Computed values

Calculations on CSiSnTa (space group #25) (ε_biax = -1.6% in the (001) plane) with PET-OMat-S (machine-learned potential) yield a volume per atom of 17 Å^3/atom.